Calculated properties

| compound | case | theory | result |
|---|---|---|---|
| first-formed intermediate in the aqueous reaction of HF with the GeO₂ model cluster GeCl(OH)₂-OGeH₃ that cleaves the germanium–oxygen bond | 3 further explicit waters, etchant at 1 mol/L, associative path; at this point: adduct | ωB97M-V/SMD//B3LYP-D4 | Wiberg bond index of the Ge–O bond to the leaving group 0.71; central Ge atomic charge (IAO) 1.65 e; charge of the departing O atom in the intrinsic atomic orbital basis -0.90 e; bond order (Wiberg) of the new Ge–F linkage 0.48 |
| fourth intermediate in the aqueous cleavage of the Ge-O bond of GeF3-OGe(OH)3 (a cluster model of GeO2) by HF | 3 further explicit waters, etchant at 1 mol/L, associative path; at this point: adduct | ωB97M-V/SMD//B3LYP-D4 | Wiberg bond index of the Ge–O bond to the leaving group 0.32; central Ge atomic charge (IAO) 1.85 e; charge of the departing O atom in the intrinsic atomic orbital basis -0.77 e |